First-principles data

r2SCAN meta-GGA gives the (112) surface of NaMg6GaO8 [P4/mmm] an E_surf of 2.27 J/m2.